DFT results

rev-vdW-DF2 run on cyclo[CH2CH2CH2CH2CH2CH2CH2CH2]/θ-CuAl2(001) (Al-terminated) finished: zero-point energy change on adsorption = -0.01 eV, net Bader charge on the adsorbate = -0.10 e, work function change on adsorption (one adsorbate per 1.46 nm²) = -0.19 eV, highest harmonic wavenumber of the adsorbate = 2975 cm-1
rev-vdW-DF2 run on atomic I adsorbed on Si-terminated hexagonal MoSi2(10-11) (remark: the surface itself rearranges) finished: zero-point energy change on adsorption = 0.02 eV, net Bader charge on the adsorbate = -0.37 e, work function change on adsorption (one adsorbate per 1.07 nm²) = -0.22 eV, highest harmonic wavenumber of the adsorbate = 115 cm-1
rev-vdW-DF2 run on Si-terminated IrSi(011) slab (axes b < a < c) carrying adsorbed N2 finished: zero-point energy change on adsorption = 0.02 eV, net Bader charge on the adsorbate = -0.03 e, work function change on adsorption (one adsorbate per 1.57 nm²) = -0.02 eV, highest harmonic wavenumber of the adsorbate = 2343 cm-1
rev-vdW-DF2 run on SiBr3Cl adsorbed on the Si-terminated TiSi(210) surface (b < c < a) finished: zero-point energy change on adsorption = 0.01 eV, net Bader charge on the adsorbate = -0.13 e, work function change on adsorption (one adsorbate per 0.97 nm²) = -0.32 eV, highest harmonic wavenumber of the adsorbate = 553 cm-1
rev-vdW-DF2 run on CH2CHCCH adsorbed on Si-terminated PtSi(011) (axes b < a < c) finished: zero-point energy change on adsorption = 0.08 eV, net Bader charge on the adsorbate = -1.20 e, work function change on adsorption (one adsorbate per 1.58 nm²) = -0.29 eV, highest harmonic wavenumber of the adsorbate = 3048 cm-1
rev-vdW-DF2 run on MoCl3 adsorbed on Mo(111) (remark: some starts fell apart, so it may be short-lived) finished: zero-point energy change on adsorption = 0.03 eV, net Bader charge on the adsorbate = -1.12 e, work function change on adsorption (one adsorbate per 1.2 nm²) = 0.62 eV, highest harmonic wavenumber of the adsorbate = 293 cm-1
rev-vdW-DF2 run on Ni(tmeda)Cl2 adsorbed on Ni/Si-terminated NiSi(010) (axes b < a < c), tmeda: tetramethylethylenediamine (remark: some starts fell apart, so it may be short-lived) finished: zero-point energy change on adsorption = 0 eV, net Bader charge on the adsorbate = -0.43 e, work function change on adsorption (one adsorbate per 1.73 nm²) = -1.15 eV, highest harmonic wavenumber of the adsorbate = 3061 cm-1
rev-vdW-DF2 run on HN(CH3)2 adsorbed on Al/Sc-terminated Al3Sc(111) finished: zero-point energy change on adsorption = 0.06 eV, net Bader charge on the adsorbate = -0.05 e, work function change on adsorption (one adsorbate per 1.16 nm²) = -0.70 eV, highest harmonic wavenumber of the adsorbate = 3299 cm-1
rev-vdW-DF2 run on Mo((CH3)3CN)2(N(CH3)2)2 adsorbed on Si-terminated Mo5Si3(110) (remark: some starts fell apart, so it may be short-lived) finished: zero-point energy change on adsorption = 0.12 eV, net Bader charge on the adsorbate = -0.51 e, work function change on adsorption (one adsorbate per 1.68 nm²) = -1.55 eV, highest harmonic wavenumber of the adsorbate = 3035 cm-1
rev-vdW-DF2 run on adsorbed Mo(C6H6)2 on Si-terminated Mo3Si(110) finished: zero-point energy change on adsorption = 0.03 eV, net Bader charge on the adsorbate = 0.31 e, work function change on adsorption (one adsorbate per 2.03 nm²) = -1.02 eV, highest harmonic wavenumber of the adsorbate = 3096 cm-1
rev-vdW-DF2 run on H2 adsorbate on γ-phase TiAl(110) with Al termination finished: zero-point energy change on adsorption = 0.03 eV, net Bader charge on the adsorbate = -0.02 e, work function change on adsorption (one adsorbate per 1.37 nm²) = 0.00 eV, highest harmonic wavenumber of the adsorbate = 4265 cm-1
rev-vdW-DF2 run on c-CH2CH2CH2CH2CHCH/Cu(111) finished: zero-point energy change on adsorption = -0.01 eV, net Bader charge on the adsorbate = 0.01 e, work function change on adsorption (one adsorbate per 0.9 nm²) = -0.85 eV, highest harmonic wavenumber of the adsorbate = 3026 cm-1
rev-vdW-DF2 run on I adatom on Si/Ti-terminated Ti5Si3(0001) (remark: the program warned about an electronic state) finished: zero-point energy change on adsorption = 0.02 eV, net Bader charge on the adsorbate = -0.59 e, work function change on adsorption (one adsorbate per 1.44 nm²) = -0.05 eV, highest harmonic wavenumber of the adsorbate = 110 cm-1
rev-vdW-DF2 run on C2H4 adsorbed on Al-terminated Al3Ti(110) finished: zero-point energy change on adsorption = 0.01 eV, net Bader charge on the adsorbate = -1.44 e, work function change on adsorption (one adsorbate per 1.4 nm²) = -0.02 eV, highest harmonic wavenumber of the adsorbate = 2961 cm-1
rev-vdW-DF2 run on Al(N(CH3)2)Cl2/RhAl(110) (Al/Rh-terminated) finished: zero-point energy change on adsorption = 0.03 eV, net Bader charge on the adsorbate = -0.17 e, work function change on adsorption (one adsorbate per 1.01 nm²) = 0.12 eV, highest harmonic wavenumber of the adsorbate = 3018 cm-1
rev-vdW-DF2 run on cyclo[CH2CH2CH2CH2CH2CH2] adsorbate on CsCl-type RuSi(110), Ru/Si-terminated finished: zero-point energy change on adsorption = -0.05 eV, net Bader charge on the adsorbate = 0.01 e, work function change on adsorption (one adsorbate per 0.97 nm²) = -0.67 eV, highest harmonic wavenumber of the adsorbate = 2963 cm-1
rev-vdW-DF2 run on CHF3 adsorbed on Rh(111) finished: zero-point energy change on adsorption = 0.01 eV, net Bader charge on the adsorbate = -0.05 e, work function change on adsorption (one adsorbate per 1.01 nm²) = 0.21 eV, highest harmonic wavenumber of the adsorbate = 2969 cm-1
rev-vdW-DF2 run on adsorbed NO on Si-terminated NbSi2(10-12) (remark: the surface itself rearranges; some starts fell apart, so it may be short-lived) finished: zero-point energy change on adsorption = 0.05 eV, net Bader charge on the adsorbate = -1.65 e, work function change on adsorption (one adsorbate per 1.53 nm²) = -0.11 eV, highest harmonic wavenumber of the adsorbate = 883 cm-1
rev-vdW-DF2 run on Al(C2H5)2(acac) adsorbed on Al-terminated RuAl(100), acac: acetylacetonate finished: zero-point energy change on adsorption = -0.03 eV, net Bader charge on the adsorbate = -1.86 e, work function change on adsorption (one adsorbate per 1.61 nm²) = 0.09 eV, highest harmonic wavenumber of the adsorbate = 3050 cm-1
rev-vdW-DF2 run on Al(acac)(CH3CH(CH2)CH3)2 on the mixed Al/Ni termination of NiAl(110), acac: acetylacetonate finished: zero-point energy change on adsorption = -0.02 eV, net Bader charge on the adsorbate = -1.41 e, work function change on adsorption (one adsorbate per 1.64 nm²) = -0.39 eV, highest harmonic wavenumber of the adsorbate = 3021 cm-1
rev-vdW-DF2 run on BH2N(C(CH3)(NCH(CH3)2))(CH(CH3)2) bound to the (0001) facet of Co finished: zero-point energy change on adsorption = -0.03 eV, net Bader charge on the adsorbate = -0.36 e, work function change on adsorption (one adsorbate per 1.33 nm²) = -1.48 eV, highest harmonic wavenumber of the adsorbate = 3133 cm-1
rev-vdW-DF2 run on CH3OH on Mo/N-terminated β-Mo2N(001) finished: zero-point energy change on adsorption = 0.05 eV, net Bader charge on the adsorbate = -0.03 e, work function change on adsorption (one adsorbate per 1.08 nm²) = -0.57 eV, highest harmonic wavenumber of the adsorbate = 3486 cm-1
rev-vdW-DF2 run on atomic I adsorbed on Si-terminated HfSi(210) (axes b < c < a) finished: zero-point energy change on adsorption = 0.01 eV, net Bader charge on the adsorbate = -0.52 e, work function change on adsorption (one adsorbate per 1.07 nm²) = 0.50 eV, highest harmonic wavenumber of the adsorbate = 129 cm-1
rev-vdW-DF2 run on HN(CH3)2 on Ir(111) finished: zero-point energy change on adsorption = 0.08 eV, net Bader charge on the adsorbate = 0.22 e, work function change on adsorption (one adsorbate per 1.03 nm²) = -1.24 eV, highest harmonic wavenumber of the adsorbate = 3296 cm-1